DFT results

* AuSi4Sb2 in C2/m, biaxially strained by +2% in the (001) plane, cell otherwise fixed: r2SCAN N(E) within ~0.2 eV of E_F 0.330 states/eV per atom, energy difference ΔE with respect to the unstrained lattice 8.888 meV atom⁻¹, ⟨σ_∥⟩ (tension positive) 3.080 GPa
* Mn4AuSn5 in P4/mmm: PBEsol magnetic moment 1.1 μB/atom
* VCrCo6 in P-6m2: PET-OMat-S (machine-learned potential) formation energy from the elements -0.1 eV per atom
* GdFe4Al8 in I4/mmm: PBE+U largest on-site spin moment 6.960 μ_B
* AgCuCdSiTe4 in I-4: HSEsol calculated energy gap 1.1 eV
* Zn2CuGaSe4 in Fmm2: PBEsol atomic volume 22 Å³/atom
* Mg4Ge3Se5Te2 in R3m, -3% (0001) biaxial strain: SCAN0 calculated direct gap E_g,dir 2.247 eV
* Co3Ni4 in I4/mmm: PET-OMat-S (machine-learned potential) atomic volume 11 Å³/atom